| Formula | Space group | System | Theory | Remark | Result |
|---|---|---|---|---|---|
| disilicon dinitride oxide (Si2N2O) | No. 36 | oxygen on the nitrogen site (ON), N↑ − N↓ equivalent to 1 μB at q = -2 and 0 μB at q = -3 | DD-r2SCAN | one charge is never the lowest (negative U); one vibration describes it poorly; such values missed their lab check | Huang–Rhys factor in charge state -2, starting from the geometry of charge state -3 35; effective vibrational quantum ħΩ at charge -2 along the generalized coordinate Q between charge states -2 and -3 49 meV; Huang–Rhys factor in charge state -3, starting from the geometry of charge state -2 43; effective vibrational quantum ħΩ at charge -3 along the generalized coordinate Q between charge states -2 and -3 28 meV; FWHM at 0 K of the luminescence from hole capture by a centre of charge -3 0.53 eV |
| α-quartz SiO2 | P3221 | N on O's site next to interstitial Li, net spin 1 μB at charge -1 and 0 μB at charge -2, in a metastable form at charge -2 | r2SCAN | one charge is never the lowest (negative U); the pair isn't bound at some charges; one vibration describes it poorly; from an extrapolated curve; such values missed their lab check | Huang–Rhys factor in charge state -2, starting from the geometry of charge state -1 44 |
| hexagonal lanthanum oxide | No. 164 | titanium-for-lanthanum substitution (TiLa), total magnetic moment 1 μB for q = 0 and 0 μB for q = -1, metastable configuration at q = 0 | HISS | the spin is unsure; a lower electronic state was found; one vibration describes it poorly; such values missed their lab check | Huang–Rhys factor in charge state 0, starting from the geometry of charge state -1 42; effective vibrational quantum ħΩ at charge 0 along the generalized coordinate Q between charge states 0 and -1 26 meV; Huang–Rhys factor in charge state -1, starting from the geometry of charge state 0 77; effective vibrational quantum ħΩ at charge -1 along the generalized coordinate Q between charge states 0 and -1 19 meV |
| HZO (HfZrO4) | No. 7 | interstitial nitrogen atom (N_{i}), N↑ − N↓ equivalent to 0 μB at q = +1 and 1 μB at q = 0 | DD-r2SCAN | a lower electronic state was found; one vibration describes it poorly; such values missed their lab check | Huang–Rhys factor in charge state +1, starting from the geometry of charge state 0 27; effective vibrational quantum ħΩ at charge +1 along the generalized coordinate Q between charge states +1 and 0 63 meV; effective vibrational quantum ħΩ at charge 0 along the generalized coordinate Q between charge states +1 and 0 35 meV |
| diamond-cubic Ge | Fd-3m | S on Ge's site next to interstitial F, net spin 1 μB at charge 0 and 0 μB at charge -1 | HISS | one charge is never the lowest (negative U); it has rearranged away from the named sites; one vibration describes it poorly; from an extrapolated curve; such values missed their lab check | Huang–Rhys factor in charge state -1, starting from the geometry of charge state 0 28 |
| rutile tin dioxide | - | tin vacancy (VSn), total magnetic moment 0 μB for q = 0 and 1 μB for q = -1, metastable configuration at q = 0 | r2SCAN | the same atoms are lower as another defect; a lower electronic state was found; one vibration describes it poorly; from an extrapolated curve; such values missed their lab check | Huang–Rhys factor in charge state -1, starting from the geometry of charge state 0 85 |
| cubic diamond (carbon) | - | boron-hydrogen pair (B_{C}–H_{i}), N↑ − N↓ equivalent to 0 μB at q = 0 and 1 μB at q = -1 | HSE06 | the pair isn't bound at some charges; one vibration describes it poorly; from an extrapolated curve; such values missed their lab check | Huang–Rhys factor in charge state -1, starting from the geometry of charge state 0 22 |
| silicon (Si) | - | boron-carbon pair (B_{Si}–C_{i}), N↑ − N↓ equivalent to 0 μB at q = +1 and 1 μB at q = 0 | HSE06 | one vibration describes it poorly; such values missed their lab check | Huang–Rhys factor in charge state +1, starting from the geometry of charge state 0 3.4; effective vibrational quantum ħΩ at charge +1 along the generalized coordinate Q between charge states +1 and 0 46 meV; effective vibrational quantum ħΩ at charge 0 along the generalized coordinate Q between charge states +1 and 0 46 meV |
| zinc-blende GaAs | F-43m | N on As's site next to interstitial H, net spin 1 μB at charge 0 and 0 μB at charge -1, in a metastable form at charge 0 | DD-r2SCAN | one vibration describes it poorly; from an extrapolated curve; such values missed their lab check | Huang–Rhys factor in charge state 0, starting from the geometry of charge state -1 51 |
| aluminum nitride (AlN) | - | calcium-hydrogen pair (Ca_{Al}–H_{i}), total magnetic moment 0 μB for q = 0 and 1 μB for q = -1, metastable configuration at q = -1 | HISS | one charge is never the lowest (negative U); one vibration describes it poorly; such values missed their lab check | Huang–Rhys factor in charge state 0, starting from the geometry of charge state -1 24; effective vibrational quantum ħΩ at charge 0 along the generalized coordinate Q between charge states 0 and -1 163 meV; effective vibrational quantum ħΩ at charge -1 along the generalized coordinate Q between charge states 0 and -1 77 meV; FWHM at 0 K of the luminescence from hole capture by a centre of charge -1 1.18 eV |